## second intermediate in the aqueous cleavage of the Si-N bond of Si(NHSiH3)F2-NHSiH3 (a cluster model of silicon nitride) by F⁻, 3 further explicit waters, etchant at 1 mol/L, associative path; at this point: adduct
ωB97M-V/SMD//B3LYP-D4 results
Wiberg bond index of the Si–N bond to the leaving group: 0.44
charge of the central Si in Knizia's intrinsic atomic orbital scheme: 1.89 e
IAO charge on the leaving N: -0.96 e
bond order (Wiberg) of the new Si–O linkage: 0.68

## Br–Ir pair (neutral atoms, isolated), for the lowest-energy unrestricted determinant found
scalar-relativistic r2SCAN results
⟨S²⟩ value at R = 0.8 Å: 0.00
⟨S²⟩ value at R = 0.9 Å: 0.00
⟨S²⟩ value at R = 1 Å: 2.00
⟨S²⟩ value at R = 1.1 Å: 2.01
⟨S²⟩ value at R = 1.2 Å: 2.01
⟨S²⟩ value at R = 1.3 Å: 2.01

## hydroxylated bixbyite In2O3(111), with 3.4 bridging OH per nm², after adsorbing 1.1 HF per nm², removal of one surface atom as H2O(g), 1.78 nm² cell
r2SCAN+rVV10 results
remark: not checked against measurements; a rebuilt layer, which a real surface needn't reach; an upper bound
energy cost of removal at the easiest site found, with any ligands abstracted from the surface: 1.49 eV

## amorphous-phase InGaZnO4, O atom (bonded to 1 Ga and 2 Zn; 2.82 Å from the defect) at an O vacancy (charge 0; the missing O was bonded to 1 In, 1 Ga and 1 Zn; nearest metals In at 1.4 Å, Ga at 1.6 Å, Zn at 2.3 Å, Zn at 2.8 Å and Zn at 3.0 Å)
r2SCAN results
remark: such values missed their lab check; a learned potential made the glass
C_Q(¹⁷O): 2.98 MHz
EFG tensor asymmetry: 0.51

## boron- and yttrium-codoped wurtzite AlN, with 12.5% and 12.5% of cation sites occupied, respectively, no applied stress, one SQS realization with cell contents Al36B6Y6N48
PBEsol results
open-circuit LA velocity along c, v_L^D: 8.15 km s⁻¹

## Al(C2H5)2(acac) adsorbed on Al/Ir-terminated IrAl(110), acac: acetylacetonate
detailed balance with unit sticking on rev-vdW-DF2 results
remark: this method missed its lab check on binding energies; a bond is so stretched that an adsorbate may be little more than its pieces
log10 k_des(200 °C) in s⁻¹: 1.9
log10 k_des(300 °C) in s⁻¹: 5.5
log10 k_des(400 °C) in s⁻¹: 8.1

## gallium monophosphide (F-43m, no. 216), 90° Shockley partial dislocation, Burgers vector 1/6⟨112⟩, line along ⟨110⟩, glide plane (111), core structure: glide set, with the single-period reconstruction, dipole array with cores 19 Å apart
HSE06 on r2SCAN geometries results
remark: not checked against measurements; the cell has little or no gap, so it may not be converged
total energy per unit length of dislocation line, E_core + E_el + E_SF, Ga/P core average: 0.683 eV/Å

## a-Al2O3 (7.2 OH/nm²), Ta atom (in C10H31N5Ta; bonded to 5 N, and to O of the surface) of reacted Ta(NMe2)5 (turned into C10H31N5Ta (with H from the slab, on O)), surface coverage 0.45 nm⁻²
HSE06 ΔSCF on r2SCAN+rVV10 geometries results
remark: its lab check passed, but had no case like this; one small patch, and a learned potential made the glass; the surface is metastable, as it has a lower form; its calibration, in a metal, may not carry over; other products may be lower; less sure for a transition metal in a compound
Ta 4f7/2 core-electron binding energy (CEBE) from the adsorbate-free substrate's vacuum level on a scale anchored to one measured line: 29.84 eV

## CCHCHC* → CHCHC* + C* reaction on aluminum-terminated θ-CuAl2(001)
harmonic transition-state theory on optB88-vdW//rev-vdW-DF2 results
remark: the same calculation in rev-vdW-DF2 missed its lab check on barriers
log10 k_fwd (s⁻¹) at 200 °C: 1.0
log10 k_fwd (s⁻¹) at 300 °C: 3.2
log10 k_fwd (s⁻¹) at 400 °C: 4.6
300 °C reverse rate constant per site at unit coverages, log10(k/s⁻¹): 3.9

## CH2C(CH)O* dissociation to CH2C(C)O* + H* at the (0001) surface of ruthenium
RPBE//rev-vdW-DF2 results
energy barrier for the surface reaction from the adsorbed initial state: 0.41 eV

## second intermediate in the aqueous cleavage of the Si-N bond of Si(NH2)F2-NHSiH3 (a cluster model of silicon nitride) by F⁻, 3 further explicit waters, etchant at 1 mol/L, associative path; at this point: adduct
ωB97M-V/SMD//B3LYP-D4 results
Wiberg bond index of the Si–N bond to the leaving group: 0.74
charge of the central Si in Knizia's intrinsic atomic orbital scheme: 1.87 e
IAO charge on the leaving N: -1.19 e
bond order (Wiberg) of the new Si–O linkage: 0.69

## substitutionally doped 2H-WS2 (P63/mmc, N on S, site fraction 6.25%, N_N = 2.3×10²¹ cm⁻³), bulk layered host at its undoped r2SCAN+rVV10 lattice constants, regularly spaced neutral dopants, without spin-orbit effects
r2SCAN on r2SCAN+rVV10 geometries results
remark: not checked against measurements; its carriers are neither clearly free nor bound
host-core-aligned shift of the conduction band minimum (CBM) with doping: 0.149 eV
Bloch spectral weight of the CB edge: 87 %
nitrogen character of the conduction band edge: 0.7 %